Simulation summary

| Formula | Symmetry | Method | Wavelength (dip in reflectance) [nm] | Reflectance (dip in reflectance) [%] |
|---|---|---|---|---|
| BaLaSn3 | Cmcm, No. 63 | r2SCAN | 600 | 43 |